DFT results

Compound; Space group; System; Method; Remark; Result
free-standing (001) slab of polar orthorhombic (Pca21) ZrO₂ with 6 cation layers; -; NH-for-O substitution on both sides, 1 per side per 27 Å² cell, polar c-axis, sides named by the as-cut polarization direction; HSE06 on r2SCAN+rVV10 geometries; not checked against measurements; bulk energy difference ΔE, parent phase minus monoclinic (P21/c) phase 62.7 meV per cation
hydrogenated amorphous silicon nitride (a-SiN:H, 20 at.% H, Si₄₄N₆₂H₂₆ supercell); -; reaction Si-H + H2 → Si-H + H2 of one molecule with one Si-H bond, at one 1.48 Å Si–H bond selected for a low transition-state energy, attacked Si coordinated by 1 H and 3 N, leaving H by 1 Si; r2SCAN+rVV10; the glass is a bond-switching model; zero-point vibrational energy correction for the pre-reactive complex with respect to the separated molecule and glass 0.04 eV
one Mo atom on free-standing monolayer 1T-ZrS2 with one S vacancy in the upper face; -; -; RPBE on r2SCAN+rVV10 geometries; the same calculation in r2SCAN+rVV10 missed its lab check; "binding energy at the most stable site, relative to the free atom (positive = bound) 3.66 eV; energy relative to an adatom on the pristine sheet at its deepest site -0.03 eV"
N on O's site in amorphous In-Zn oxide (In:Zn = 5:1); -; at an O site originally bonded to Zn at 2.07 Å, In at 2.16 Å, In at 2.19 Å, In at 2.33 Å, Fermi level at the conduction band minimum, against ½N2 and ½O2; DD-PBE0; "a learned potential made the glass; not checked against measurements, and a related check on crystals missed; one site in one model; includes a lasting rearrangement of the glass"; E_f (q = +1) 5.18 eV
thiophene adsorbed on β-Si3N4(0001) with 6.0 F and 6.0 NH per nm²; -; non-dissociative adsorption, θ = 0.67 nm⁻²; r2SCAN+rVV10; -; "surface deformation energy 0.01 eV; adsorbate strain energy (distortion/interaction analysis) 0.00 eV; interaction energy of adsorbate and substrate frozen in their adsorbed geometries -0.50 eV; ΔEc,nl on adsorption (nonlocal dispersion term) -0.28 eV"
one Si dopant at a first-layer Pd lattice site of the Pd(100) slab; -; -; rev-vdW-DF2; -; "h_Si above the clean-surface top atomic plane -0.36 Å; Δr(Si) relative to the lattice site 0.36 Å; nearest Si–Pd separation 2.49 Å; Si Bader charge 0.87 e; maximum host-atom displacement 0.33 Å"
ZnInGaO4; R3m; Co on In's site, ordered model, neutral, averaged over directions; PBEsol (partly with r2SCAN force constants) + T-matrix and Boltzmann transport; "the same calculation in r2SCAN missed its lab check; the real, disordered material conducts heat much less well"; defect density required to reduce the lattice thermal conductivity by 10% at room temperature 1.4e+20 per cm³
C15 Al₂La; -; -; r²SCAN; not checked against measurements; ρ₀ × λ, isotropic constant electron mean free path 16.5 ×10⁻¹⁶ Ω m²